Calculated properties

[HSE06 on r²SCAN geometries] amorphous In-Zn oxide (In:Zn = 5:1), In atom (bonded to 5 O; 3.42 Å from the defect) at an O vacancy (charge +2; the missing O was bonded to 3 In and 1 Zn; nearest metals Zn at 2.1 Å, In at 2.4 Å, In at 2.5 Å, In at 2.6 Å and In at 3.1 Å) (remark: such values missed their lab check, which had only other elements; a learned potential made the glass): ¹¹⁵In nuclear quadrupole coupling constant (C_Q) = 296 MHz
[ωB97M-V/SMD//B3LYP-D4 with 12 explicit outer waters] one-electron reductive loss of 3 H2O from aqueous [Cu(C7H4O3)(H2O)4] giving [Cu(C7H5O3)(OH)]⁻, ligand, in any protonation state: salicylate (remark: the method's mean absolute error on like measurements is 0.19 V): standard-state reduction potential referenced to SHE = -0.29 V
[HSE06] 4H-SiC (space group P63mc), interstitial Ru, 4H polytype, charge -1, spin 1/2, about C1 symmetry, nucleus: Ru with 4 C at 2.00 to 2.17 Å and 6 Si at 2.16 to 2.48 Å, part of the defect and with the most spin (remark: not checked against measurements): ¹⁰¹Ru quadrupole coupling constant C_Q = 105 MHz, asymmetry parameter η = 0.12
[LC-ωPBE-D3(BJ)/SMD//B3LYP-D4] F⁻-assisted Si–Ge bond oxidation by H2O2 in water for the Si(GeH3)2(OH)-GeH3 cluster model of SiGe, 3 explicit H2O added, c(etchant) = 1 mol/L, etchant parts already associated, alternative path other than the lowest, multistep oxidation (remark: this method missed its lab check; rough, as a constrained structure stands in for a saddle; ωB97M-V's barriers for Ge and SiGe are far above those from measured etch rates): Gibbs free energy of activation ΔG‡ at 25 °C for the greatest climb from the reactants or any previously reached minimum = 121.5 kJ/mol
[r2SCAN] amorphous InGaZnO4, Ga atom (bonded to 4 O; 3.53 Å from the defect) at an O vacancy with one H 2.4 Å away (charge -1; as H on metal; the missing O was bonded to 3 In and 1 Ga; the metals nearest to the vacant site are Ga at 1.4 Å, In at 1.9 Å, In at 2.1 Å, In at 2.5 Å and Ga at 3.4 Å) (remark: such values missed their lab check; a learned potential made the glass; it may ionize in a larger cell; metals trap two of the electrons, and in HSE06 such forms are almost never as stable as charge +1): ⁷¹Ga quadrupolar coupling constant C_Q = 24.2 MHz, electric field gradient asymmetry parameter = 0.49
[DD-PBE0] Cl_O in amorphous Ga-Zn oxide (Ga:Zn = 1:2), O site originally coordinated by four Zn atoms at 1.90, 1.92, 1.95 and 2.04 Å (remark: a learned potential made the glass; not checked against measurements; one site in one model; may include the glass's own relaxation; includes a lasting rearrangement of the glass): Fermi level, counted upwards from the conduction band minimum, at which the ion takes two electrons and parts into a neutral O vacancy and a distant ion (charge +1) = -0.80 eV
[ωB97X-D3(BJ)] gas-phase reaction SnCl2F2 + HF → SnClF3 + HCl: entropy of the singlet transition state relative to the separated reactants at 298 K and 1 bar = -138.3 J/(mol K), ΔZPE‡ (singlet, relative to separated reactants) = -3.5 kJ/mol
[r2SCAN] amorphous InGaZnO_x (In/Ga/Zn molar ratio 2/3/1), In atom (with a share of the trapped electrons; neighbours O at 2.31, 2.39, 2.41 and 2.45 Å; nearest metal Ga at 3.32 Å; 2.78 Å from the defect) at interstitial H (charge -1; as a hydroxyl; nearest metals Zn at 2.4 Å, Ga at 2.6 Å, In at 2.7 Å, In at 2.8 Å and Ga at 3.0 Å) (remark: such values missed their lab check, which had only other elements; a learned potential made the glass; it may ionize in a larger cell; metals trap two of the electrons, and in HSE06 such forms are almost never as stable as charge +1): ¹¹⁵In nuclear quadrupole coupling constant (C_Q) = 143 MHz, electric field gradient asymmetry parameter = 0.58